amorphous InGaO_x (In/Ga = 1/1), O atom (neighbours Ga at 2.00 Å (which has 5 O), In at 2.09 Å (5 O), In at 2.13 Å (6 O)), non-defective cell, melt-quench realization 7 by r²SCAN ΔSCF (remark: not checked against measurements; a learned potential made the glass) -> O 1s chemical shift in binding energy, referenced to the average of all O sites in the defect-free film -0.44 eV
Si-H bond oxidation by ClO⁻ in water, with the Si(OSiH₃)₂(SiH₃)-H cluster representing silicon's native oxide, with 3 extra water molecules treated explicitly, 1 mol L⁻¹ etchant, oxidation via a multistep mechanism by ωB97M-V/SMD//B3LYP-D4 (remark: this method missed its lab check; only the oxidant's O transfer was searched, and its Cl transfer may be much faster) -> ΔG‡ component at 25 °C from the electronic energy in vacuum -61.8 kJ/mol, continuum solvation correction ΔΔG_solv to the free-energy barrier at 25 °C 51.3 kJ/mol, ZPE contribution to ΔG‡ at 25 °C 11.1 kJ/mol, thermal enthalpy component of the free energy barrier at 25 °C -4.8 kJ/mol, entropic contribution (−TΔS‡) to the Gibbs free energy of activation at 25 °C 71.3 kJ/mol